α-quartz silicon dioxide (space group P3221), silver atom occupying a silicon lattice site, charge +1, spin 1, about C1 symmetry, nucleus: O with 2 Si at 1.60 to 1.62 Å, 5.35 Å from the atom with the most spin by r²SCAN on HSE06 geometries (remark: a lower, rearranged state exists; may be spin-contaminated) -> nuclear quadrupole coupling constant of ¹⁷O -4.84 MHz, net spin within the atom's Voronoi cell 0.063 electrons
monoclinic hafnia (space group P21/c), osmium atom occupying a hafnium lattice site, charge +2, spin 1, about C1 symmetry, nucleus: O with 1 Os at 1.88 Å and 2 Hf at 2.22 to 2.26 Å, 1.88 Å from the atom with the most spin by r²SCAN on HSE06 geometries -> nuclear quadrupole coupling constant of ¹⁷O -5.13 MHz, net spin within the atom's Voronoi cell 0.147 electrons
monoclinic gallium(III) oxide, indium atom occupying a gallium lattice site complexed with an oxygen self-interstitial, charge -1, spin 1/2, on the Ga site with 6 O at a mean 2.00 Å, about C1 symmetry, nucleus: O with 3 Ga at 1.86 to 1.92 Å, 2.15 Å from the atom with the most spin by r²SCAN on HSE06 geometries (remark: this charge is never the stable one) -> nuclear quadrupole coupling constant of ¹⁷O 3.56 MHz, net spin within the atom's Voronoi cell 0.180 electrons
MgO (space group Fm-3m), Al on Mg's site next to B on Mg's site, charge +1, spin 1/2, about Cs symmetry, nucleus: O with 1 Al at 1.91 Å and 4 Mg at 1.99 to 2.17 Å, 2.76 Å from the atom with the most spin, mean of 2 alike by HSE06 (remark: the sign means little, as η is near 1) -> nuclear quadrupole coupling constant of ¹⁷O -2.58 MHz, EFG asymmetry (Vxx − Vyy)/Vzz 0.90
HZO (space group Pc), tantalum atom occupying a hafnium lattice site complexed with an oxygen monovacancy, polar orthorhombic phase, Hf and Zr in alternate (001) planes, charge 0, spin 1/2, on the O site with 2 Hf and 2 Zr at a mean 2.19 Å, about C1 symmetry, nucleus: O with 2 Zr at 2.02 to 2.18 Å and 1 Hf at 2.08 Å, 3.5 Å from the atom with the most spin by r²SCAN on HSE06 geometries -> nuclear quadrupole coupling constant of ¹⁷O 1.58 MHz, net spin within the atom's Voronoi cell 0.036 electrons
monoclinic zirconium dioxide (space group P21/c), niobium atom occupying a zirconium lattice site complexed with a silicon atom occupying a zirconium lattice site, charge -1, spin 1, about C1 symmetry, nucleus: O with 3 Zr at 2.13 to 2.25 Å and 1 Nb at 2.21 Å, 2.21 Å from the atom with the most spin by r²SCAN on HSE06 geometries -> nuclear quadrupole coupling constant of ¹⁷O -0.94 MHz, net spin within the atom's Voronoi cell 0.055 electrons
alpha-aluminum oxide (space group R-3c), cadmium atom occupying an aluminum lattice site, charge 0, spin 1/2, about C1 symmetry, nucleus: O with 3 Al at 1.82 to 1.95 Å and 1 Cd at 2.23 Å, 2.67 Å from the atom with the most spin by DD-PBE0 on HSE06 geometries (remark: the sign means little, as η is near 1) -> nuclear quadrupole coupling constant of ¹⁷O 1.88 MHz
HfSiO4 (space group I41/amd), Al on Si's site next to F on O's site, charge -1, spin 1/2, about Cs symmetry, nucleus: O with 1 Si at 1.63 Å and 2 Hf at 2.11 to 2.25 Å, 4.35 Å from the atom with the most spin, mean of 2 alike by PBEsol on HSE06 geometries (remark: this charge is never the stable one; the sign means little, as η is near 1) -> nuclear quadrupole coupling constant of ¹⁷O -2.58 MHz
rutile titania (space group P42/mnm), cobalt atom occupying a titanium lattice site, charge 0, spin 1/2, about C1 symmetry, nucleus: O with 2 Ti at 1.87 to 2.07 Å and 1 Co at 1.89 Å, 1.89 Å from the atom with the most spin by r²SCAN on HSE06 geometries (remark: a lower, rearranged state exists) -> nuclear quadrupole coupling constant of ¹⁷O -5.29 MHz, net spin within the atom's Voronoi cell 0.011 electrons
quartz-type germania, hafnium atom occupying a germanium lattice site complexed with an oxygen monovacancy, charge +1, spin 1/2, about C1 symmetry, nucleus: O with 2 Ge at 1.73 to 1.77 Å, 1.77 Å from the atom with the most spin by r²SCAN on HSE06 geometries (remark: this charge is never the stable one) -> nuclear quadrupole coupling constant of ¹⁷O -7.78 MHz, net spin within the atom's Voronoi cell 0.080 electrons
ZrSiO4 (space group I41/amd), P on Si's site, charge -2, spin 1/2, about C1 symmetry, nucleus: O with 1 P at 1.83 Å and 2 Zr at 2.04 to 2.09 Å, 1.83 Å from the atom with the most spin by DD-PBE0 on HSE06 geometries (remark: this charge is never the stable one; the sign means little, as η is near 1) -> nuclear quadrupole coupling constant of ¹⁷O -2.87 MHz
rutile stannic oxide (space group P42/mnm), zinc atom occupying a tin lattice site complexed with an oxygen monovacancy, charge +1, spin 1/2, about Cs symmetry, nucleus: O with 2 Sn at 2.15 to 2.17 Å and 1 Zn at 2.30 Å, with the most spin by r²SCAN on HSE06 geometries -> nuclear quadrupole coupling constant of ¹⁷O -11.6 MHz, net spin within the atom's Voronoi cell 0.813 electrons
hexagonal lanthana, silicon atom occupying a lanthanum lattice site complexed with an oxygen self-interstitial, charge 0, spin 1/2, about C1 symmetry, nucleus: O with 1 O at 2.20 Å and 5 La at 2.49 to 2.84 Å, with the most spin by r²SCAN on HSE06 geometries (remark: this charge is never the stable one) -> nuclear quadrupole coupling constant of ¹⁷O -8.09 MHz, net spin within the atom's Voronoi cell 0.520 electrons
cubic Y2O3 (space group Ia-3), N on O's site next to a vacancy of Y, charge 0, spin 1, on the Y site with 6 O at a mean 2.28 Å, about C1 symmetry, nucleus: O with 4 Y at 2.29 to 2.31 Å, 3.06 Å from the atom with the most spin by r²SCAN on HSE06 geometries -> nuclear quadrupole coupling constant of ¹⁷O 0.98 MHz, net spin within the atom's Voronoi cell 0.016 electrons